Computed values

a-InGaZnO<sub>4</sub>, In atom (bonded to 5 O and 1 H; to 6 O without the defect; 2.06 Å from the defect) at interstitial H (charge -1; as H on metal; nearest metals Ga at 1.6 Å, In at 2.1 Å, In at 2.7 Å, Zn at 3.3 Å and In at 3.4 Å) by DFT (r2SCAN) (remark: such values missed their lab check, which had only other elements; a learned potential made the glass; usually not the lowest form at this charge) → C_Q(¹¹⁵In) -158 MHz, asymmetry parameter η of the electric field gradient tensor 0.19